Computed values

orthorhombic Zn5SSe3Te (Imm2), ε_biax = +1.5% in the (001) plane / PET-OMAD-S (machine-learned potential) / volume 23.0 Å³ per atom
trigonal gallium antimonate (P3121) / revPBE+D3(BJ) / calculated band gap 2.32 eV
tetragonal InAlP2 (P-4m2), uniaxially strained by -1% along [001] / HSE06 hybrid DFT / calculated smallest direct gap 2.553 eV; vs measured: Al0.5In0.5P (alloy, F-43m): smallest direct gap = 2.61 eV (film, 6e+17 carriers per cm³, p-type cladding layer in laser structure, photoreflectance)
trigonal MgCdPI (P3m1), ε_biax = -1% in the (0001) plane / PBEsol+D3(BJ) (remark: without LO-TO splitting) / highest zone-center phonon 403 cm⁻¹
trigonal MgZnTe2 (P3m1), ε_biax = -0.8% in the (0001) plane / DFT (PBEsol) / volume 30.3 Å³ per atom
tetragonal Re2WMoO12 (P4mm), ε_biax = +0.8% in the (001) plane / DFT (PBEsol) (remark: doubtful) / energy relative to the unstrained cell 2.767 meV/atom
orthorhombic WMoN2 (Imm2) / DFT (PBE) / volume 10.2 Å³ per atom
orthorhombic GdCo5As2P (Cmcm) / PBE+U / volume 13.9 Å³ per atom
tetragonal FeRu (P4/mmm) / DFT (PBE) (remark: doubtful; without LO-TO splitting) / highest zone-center phonon 155 cm⁻¹
GaAlO3 (Cm) / DFT (PBE) / volume 10.3 Å³ per atom
α-elemental thallium / RPBE / resistivity times mean free path, ρλ (along c) 9.591 10⁻¹⁶ Ω m²
rutile-type calcium dichloride, P = 3 GPa / r2SCAN meta-GGA / calculated band gap 5.96 eV; vs measured: CaCl2 (Pnnm) at ambient pressure: band gap = 10.5 eV (single crystal, XPS and quantum yield)